First-principles data

r²SCAN gives MgPtMoO6 in P-421m a calculated band gap of 0.90 eV.
HSE gives monoclinic La$_{3}$Y$_{5}$O$_{12}$ in Pm a calculated band gap of 6.36 eV.